First-principles data

HSE06 gives tetragonal BaSr3Ga2Nb2O12 (P4/nmm) a computed electronic band gap of 4.80 eV.
G0W0 with spin-orbit coupling predicts that tetragonal HgZn2BeTe4 (P-4m2) has a computed electronic band gap of 1.71 eV.
HSE06 gives triclinic Ca6Ge8SbO24 (P1) a computed electronic band gap of 3.06 eV.
HSE06 predicts that Gd2GeO5 (P21/c) has a computed electronic band gap of 5.63 eV.